Computed values

crystal  space group  case  theory  remark  result
monoclinic Sb<sub>4</sub>(P<sub>2</sub>Se<sub>6</sub>)<sub>3</sub>  P2<sub>1</sub>/c, #14  self-trapped hole polaron  r2SCAN+rVV10  no self-trapped carrier was found  stabilisation energy of the self-trapped state 0.00 eV
orthorhombic K<sub>3</sub>NbSe<sub>4</sub>  Pnma, #62  Ba-on-K substitution, Wyckoff position 8d at (0.06, 0.55, 0.29)  r2SCAN+rVV10 with HSE06 band edges  further charges may be stable  N<sub>unpaired</sub> (q = +1) 0.00; N<sub>unpaired</sub> (q = 0) 1
tetragonal SrZn<sub>2</sub>Ge<sub>2</sub>  I4/mmm, #139  (101) surface plane, terminated by Zn over Ge and, on the other side, terminated by Sr over Zn  r2SCAN  -  average surface formation energy 0.89 J/m²; mean direction-averaged surface stress (tensile positive) 1.3 N/m
Ce4Ni6Al23  C2/m  (20-1) surface, ending in Al over Al and Al  r2SCAN  -  E<sub>vac</sub> − E<sub>F</sub> 4.30 eV
tetragonal CuZn<sub>2</sub>AlS<sub>4</sub>  I-42m, #121  (110) surface plane, terminated by CuAlS<sub>2</sub> over Zn<sub>2</sub>S<sub>2</sub>, from the bulk band edges  r2SCAN  -  electron affinity χ 3.41 eV
tetragonal KNaNdTaO<sub>5</sub>  P4/nmm, #129  Mg-on-Nd substitution  r2SCAN with HSE06 band edges  further charges may be stable; 4f levels left out  (1+/1−) transition level above the valence band 1.04 eV; (1+/1−) transition level below the conduction band 3.93 eV
monoclinic Bi<sub>3</sub>InMo<sub>2</sub>O<sub>12</sub>  C2/c, #15  Mo vacancy  r2SCAN with HSE06 band edges  further charges may be stable  N<sub>unpaired</sub> (q = +1) 1; N<sub>unpaired</sub> (q = -1) 1; N<sub>unpaired</sub> (q = -2) 2; N<sub>unpaired</sub> (q = -6) 0.00
α-quartz silica  -  diffusion of interstitial Ge, doubly positive  CCSD(T) embedded in RPA+  this method missed its lab check  migration barrier along [0 0 1] 0.15 eV
monoclinic MgHgSe<sub>2</sub>  Cm, #8  Se vacancy, crystallographic site 2a located at 0.31, 0, 0.44  DD-RSH-CAM  further charges may be stable  (2+/0) transition level above the valence band 1.48 eV; (2+/0) transition level below the conduction band 0.51 eV
orthorhombic InAsS<sub>3</sub>  Cmc2<sub>1</sub>, #36  Sn-on-In substitution  r2SCAN+rVV10 with HSE06 band edges  -  zero-phonon line (ZPL) for electron capture at q = 0 0.76 eV; relaxation energy for electron capture in charge state 0 0.63 eV; average phonon energy for electron capture in charge state 0 22 meV; lower bound on the HR factor for electron capture at charge 0 29.4; classical barrier for electron capture by multiphonon emission at a center of charge 0 0.01 eV
Al4C2SeS  I-4  N on C's site, site 2a at 0 0 0  r2SCAN with HSE06 band edges  -  (1+/0) donor level above the valence band 2.24 eV; (1+/0) donor level below the conduction band 0.04 eV
orthorhombic SrAuSn<sub>2</sub>  Cmcm, #63  (131) surface plane, terminated by Au over Sn  r2SCAN  -  E<sub>vac</sub> − E<sub>F</sub> 3.72 eV
orthorhombic Ag<sub>3</sub>NbSe<sub>2</sub>S<sub>2</sub>  Cmm2, #35  Se vacancy  DD-RSH-CAM  -  (1+/0) donor level above the valence band 0.05 eV; (1+/0) donor level below the conduction band 2.93 eV; (0/1−) acceptor level above the valence band 2.73 eV; (0/1−) acceptor level below the conduction band 0.25 eV
Cr5Si3  I4/mcm  neutral Cr vacancy, site 4b at 0 0.5 0.25, Cr-rich  r2SCAN  -  defect formation enthalpy ΔH<sub>f</sub> 1.25 eV
orthorhombic Cs<sub>2</sub>KCoF<sub>6</sub>  Immm, #71  (101) surface plane, terminated by a half layer of K over Cs  r2SCAN+U  -  Co magnetic moment (topmost sites, within atomic spheres) 3.12 μ_B
monoclinic SrIrO<sub>4</sub>  C2/c, #15  neutral Sr vacancy, strontium chemical potential at its upper limit  r2SCAN  -  defect formation enthalpy ΔH<sub>f</sub> 8.60 eV